Compound, System, Method, Remark, "Log10 of the net rate per site in s⁻¹, ignoring competing reactions (150 °C)", "Log10 of the net rate per site in s⁻¹, ignoring competing reactions (250 °C)", "Log10 of the net rate per site in s⁻¹, ignoring competing reactions (350 °C)", "Log10 of the net rate per site in s⁻¹, ignoring competing reactions (450 °C)"
"methylated amorphous SiO2 (a model of SiOCH), with 2.8 Si-CH3 and 1.4 OH per nm²", "reaction OH* + phenol → OPh* + H2O, 1.45 nm² cell, gas at 10 Pa", transition-state theory on HSE06-D3(BJ)//r2SCAN+rVV10, r2SCAN+rVV10 missed its lab check on sticking probabilities; one patch of a glass that a learned potential made; the slab may have a lower form; with estimated vibrations, -9.0, -7.5, -6.6, -5.8